Computed values

| compound | symmetry | case | functional | remark | electron effective mass [m0] |
|---|---|---|---|---|---|
| ZrSn$_{2}$S$_{6}$ | C2/m | ultrathin sheet, 1-layer-thick film | r²SCAN+D3(BJ) | - | 0.71 |
| ordered K$_{0.5}$Na$_{0.5}$Li$_{3}$PbO$_{4}$ | P1 | - | PBEsol | - | 0.42 |
| Na$_{3}$AgGe$_{2}$S$_{6}$ | P1 | - | r2SCAN | - | 0.38 |
| ordered Sb$_{2}$S$_{1.5}$Se$_{1.5}$ | Pmn2$_{1}$ | - | LDA | - | 0.37 |
| CuI | P4/nmm | sheet, 3 layers | PBE+D3(BJ) | - | 0.24 |
| ordered InTe$_{0.5}$Se$_{0.5}$ | P6$_{3}$mc | ultrathin sheet, layer count 2 | rev-vdW-DF2 | - | 0.14 |
| CdGeBr$_{2}$Cl$_{4}$ | - | ultrathin sheet | optB88-vdW | - | 3.94 |
| ScAlSi2O7 | C2 | - | MS2 | - | 1.39 |
| Ca$_{2}$TiSnO$_{6}$ | I4/m | - | PBE | - | 0.71 |
| Pb3S2Se | C2/m | - | PW91 | doubtful | 0.14 |
| CdMnCl$_{4}$ | P2/m | - | PBE+U | - | 0.42 |
| Mo4S3TeSe4 | Pm | - | GLLB-SC | - | 0.66 |
| BiSbSe$_{2}$Te | R3m | - | PBE | - | 0.12 |
| ordered GaTe$_{0.5}$Se$_{0.25}$S$_{0.25}$ | Cm | - | r²SCAN+D3(BJ) | - | 0.22 |
| GaS | P$\bar{6}$m2 | ultrathin sheet, layer count 2 | r²SCAN+D3(BJ) | - | 0.50 |
| Cd2HgCl6 | C2/m | - | GLLB-SC | - | 0.60 |
| ZrSeS2 | Pm | - | r²SCAN+rVV10 | doubtful | 0.73 |
| ordered Mg$_{0.25}$Cd$_{0.75}$O | Pm | - | PBEsol | doubtful: the gap is so narrow that the bands may be inverted | 0.09 |
| CaPbHfTiO$_{6}$ | I$\bar{4}$ | - | LDA+U | doubtful | 1.06 |
| Sn5ZnO6 | Pmm2 | - | PBE+D3(BJ) | doubtful: the gap is so narrow that the bands may be inverted | 0.44 |
| HfSiC2 | P3m1 | - | PBEsol | - | 0.34 |
| ordered Na$_{0.5}$Li$_{0.5}$CuO | Immm | - | r2SCAN | - | 0.77 |
| ordered Ba$_{0.5}$Ca$_{0.5}$Cu$_{2}$O$_{2}$ | I$\bar{4}$m2 | - | r2SCAN | doubtful | 0.45 |
| ordered In$_{0.4}$Ga$_{0.6}$P | R3m | - | PBEsol | - | 0.11 |